1. tetragonal Pd7As2Te [I4/mmm, no. 139]: DFT-r2SCAN principal EFG component V_zz at the As site 2.18 ×10²¹ V/m², EFG asymmetry (As) 0.00, magnitude of e²qQ/h at the As site 16.4 MHz, max. NQR freq. (As) 8.21 MHz, principal EFG component V_zz at the Te site 8.48 ×10²¹ V/m², EFG asymmetry (Te) 0.00